Calculations on SrCaTi2O6 in #121 with PBE+U (remark: doubtful: it includes the strain energy of another functional's geometry) yield a mixing energy relative to SrTiO3 and CaTiO3 in the I4/mcm structure of 5.890 meV/atom.